Simulation summary

[PBEsol] Ba3SrSe3Te (space group Pmmm): elastic Debye temperature = 211.5 K
[r2SCAN] Li2MgZrSe4 (space group P2/m): elastic Debye temperature = 315.3 K
[PET-OMat-S+D3(BJ) (machine-learned potential)] Hf2IrRhAs2 (space group P-4m2): elastic Debye temperature = 278.6 K
[r2SCAN] Hf3MnN (space group Cmcm): elastic Debye temperature = 321.5 K
[MACE-MPA-0 (machine-learned potential)] Ca3MgTi4O12 (space group Pm): elastic Debye temperature = 648.6 K
[SevenNet-l3i5 (machine-learned potential)] Sr2PbS3 (space group C2/c): elastic Debye temperature = 259.9 K
[PBEsol] K2HgCl4 (space group C2/m): elastic Debye temperature = 168.7 K
[PBEsol] Ba2HfZr2O8 (space group C2/m): elastic Debye temperature = 346.3 K
[PBEsol] KLiMgO2 (space group C2/m): elastic Debye temperature = 479.1 K
[PET-OMat-S (machine-learned potential)] Pd7AuAl8 (space group Cm): elastic Debye temperature = 283.4 K
[PET-OMat-S (machine-learned potential)] MoNb2W5 (space group Cmcm): elastic Debye temperature = 340.0 K
[PBEsol] MoIr6Ga (space group P4/mmm): elastic Debye temperature = 413.6 K
[PBEsol] Sc3Au2Ga4 (space group C2/m): elastic Debye temperature = 323.4 K
[LDA] Sn2GeTe4 (space group C2/m): elastic Debye temperature = 168.7 K
[PBEsol] La5YSb6 (space group C2/m): elastic Debye temperature = 229.4 K
[PBEsol] Sr2In2Al (space group C2/m): elastic Debye temperature = 238.1 K